Calculations on La5Ti2O12 (C2/m) with r²SCAN yield a mean Bader basin volume (La) of 18.8 Å³, a mean Bader basin volume (Ti) of 7.0 Å³ and a mean Bader basin volume (O) of 15.0 Å³.
With r2SCAN+rVV10, we obtain for the zirconium telluride ZrTe5 (Cm, monoclinic) a mean Bader basin volume (Zr) of 14.7 Å³ and a mean Bader basin volume (Te) of 36.4 Å³.
Calculations on the Nb-Rh-Ir compound Nb4Rh3Ir (Pmmm, orthorhombic) with r²SCAN yield a mean Bader basin volume (Nb) of 13.4 Å³, a mean Bader basin volume (Rh) of 17.6 Å³ and a mean Bader basin volume (Ir) of 19.2 Å³.
Calculations on the Ca-Y-Pd compound CaY4Pd5 (P4/mmm, tetragonal) with r²SCAN yield a mean Bader basin volume (Ca) of 14.3 Å³, a mean Bader basin volume (Y) of 15.4 Å³ and a mean Bader basin volume (Pd) of 27.9 Å³.
Calculations on the La-Co-Pt compound La8Co3Pt (P1, triclinic) with r²SCAN yield a mean Bader basin volume (La) of 30.2 Å³, a mean Bader basin volume (Co) of 23.1 Å³ and a mean Bader basin volume (Pt) of 31.5 Å³.
With r²SCAN, we obtain for the Mn-Pd-Au compound MnPd4Au3 (I4/mmm, tetragonal) a mean Bader basin volume (Mn) of 10.8 Å³, a mean Bader basin volume (Pd) of 15.7 Å³ and a mean Bader basin volume (Au) of 17.7 Å³.
Calculations on Al7Ca6O16F (I-42d, tetragonal) with r²SCAN yield a mean Bader basin volume (Ca) of 12.8 Å³, a mean Bader basin volume (Al) of 3.5 Å³, a mean Bader basin volume (O) of 18.3 Å³ and a mean Bader basin volume (F) of 18.2 Å³.
Calculations on the Sc-In-Al compound Sc2InAl (P4/mmm, tetragonal) with r²SCAN yield a mean Bader basin volume (Sc) of 13.3 Å³, a mean Bader basin volume (In) of 29.5 Å³ and a mean Bader basin volume (Al) of 27.0 Å³.